Simulation summary

Formula  Space group  System  Theory  Remark  Result  experiment
Al1 Au5 Mn1  P4/mmm, tetragonal  -  PBEsol+SOC  -  computed bandgap 0.0 eV  -
C5H5NO3S  P21/c  -  rVV10  -  computed bandgap 2.7 eV  -
rubidium hexafluororuthenate(V) (RbRuF<sub>6</sub>)  R-3m, rhombohedral  -  HSE06  -  formation energy -2.3 eV atom⁻¹  -
ordered W<sub>0.5</sub>Mo<sub>0.5</sub>S<sub>0.5</sub>Te<sub>1.25</sub>Se<sub>0.25</sub>  Cm, monoclinic  under biaxial strain of +3% in the (001) plane, other dimensions fixed  HSE06+D3  -  computed bandgap 1.0 eV  -
beta-manganese pyrovanadate  -  -1.6% equibiaxial strain in (001)  PBEsol  doubtful: it relaxed to a cell whose proportions differ from the given one's by over 8%  lowest Γ-point phonon frequency excluding acoustic modes (imaginary reported as negative) 86.51 cm⁻¹  -
TiTaCo  Fmmm  +1.5% biaxial strain in the (010) plane  r2SCAN  -  maximum distance from Co to its first-shell neighbors 2.598 Å; strain along the (010) plane normal -1.877 %  -
La2 Mg1 O6 Zr1  R-3, rhombohedral  +1.5% equibiaxial strain in (0001)  MACE-MPA-0 (machine-learned potential)  -  V/N 14 Å3/atom  -
Au3 Sc2 Y1  P4/mmm, tetragonal  -  HSE06  -  average DOS within approximately ±0.2 eV of the Fermi level 0.463 states/eV per atom  -
Ge2 H4 O2 S1 Se1  Pc, monoclinic  at 4 GPa  rVV10  -  hole conductivity effective mass (directional harmonic mean) 1.004 m0  -
Cl1 Se1 Y1  Pmmn, orthorhombic  -  rev-vdW-DF2  -  formation energy -2.2 eV atom⁻¹  -
Al6 In1 P6 Sb1  R3m, rhombohedral  -  PBEsol  -  average DOS within approximately ±0.4 eV of the Fermi level 0.053 states/eV per atom  -
Cr1 Mo2 N1 Rh1  P4/mmm, tetragonal  -  HSE06  doubtful: it includes the strain energy of another functional's geometry  formation energy -0.2 eV atom⁻¹  -
Mn1 Rh2 Zr1  P4/mmm, tetragonal  -  revTPSS  -  average DOS within approximately ±0.4 eV of the Fermi level 0.405 states/eV per atom; maximum spin magnetic moment on a single atom 3.867 μB  -
Ag1 Li1 O4 S1  I-4, tetragonal  -  PBEsol  without LO-TO splitting  maximum zone-center phonon frequency (no LO-TO splitting) 1042 cm⁻¹  -
Ag1 Al1 Ba1 F6  P312, trigonal  at 1.5 GPa  PBEsol  -  effective mass of electrons 0.59 m0  -
C6 K2 N6 Pt1  P-31m, trigonal  -  AM05  -  effective mass of electrons 3.36 m0  -
Cd2HgO3  Imm2  -  PBEsol  -  lowest Γ-point phonon frequency excluding acoustic modes (imaginary reported as negative) 29.77 cm⁻¹  -
Co9 In1 Sn2  P4/mmm, tetragonal  -  PBEsol  -  density 9.789 g/cm^3; nearest-neighbor distance averaged over all atoms 2.600 Å; unit-cell parameter a 3.681 Å; unit-cell edge length c 11.05 Å; average Co-site bond length (12 nearest neighbors) 2.603 Å  -
Ni1 Ru3  Pmm2, orthorhombic  -1.5% equibiaxial strain in (001)  LAK  -  computed bandgap 0.0 eV  -
Cs2LiCrH6  P-3m1  -  PBEsol  -  bulk modulus B<sub>0</sub> 17 GPa  -
cobalt digermanide (CoGe<sub>2</sub>)  P4<sub>2</sub>/mnm, tetragonal  under biaxial strain of +3% in the (001) plane, other dimensions fixed  HSE06  -  computed bandgap 0.0 eV  unstrained CoGe2 (phase not stated): band gap = 0 eV (metallic, no gap)
Bi1 Mn3  Cmcm, orthorhombic  -  MS-PBEl  -  average DOS within approximately ±0.2 eV of the Fermi level 0.470 states/eV per atom; spin polarisation near the Fermi level -9.70 %; maximum spin magnetic moment on a single atom 4.139 μB  -
rutile nickel dioxide  -  -  rVV10  -  magnetic moment 0.2 μB per atom  -
KHgBr3  Pm-3m  -  LDA  -  average DOS within approximately ±0.2 eV of the Fermi level 0.176 states/eV per atom  -